Calculated properties

formula & space group & theory & RI (long-wavelength limit) & ε$_{∞}$ & refractive index at 589 nm & Δn (long-wavelength limit) & Δn at 589 nm & E$_{onset}$ (direct absorption, α = 1/μm) [eV] \\
\hline
AgBiIn$_{4}$S$_{8}$ & R3m & r2SCAN shifted to the HSE06 gap & 2.73 & 7.43 & 2.99 & 0.057 & 0.090 & 1.16 \\
CmTlPo2 & R-3m & r2SCAN+rVV10 shifted to the HSE06 gap & 3.34 & 11.2 & 4.16 & 0.050 & 0.529 & 1.61 \\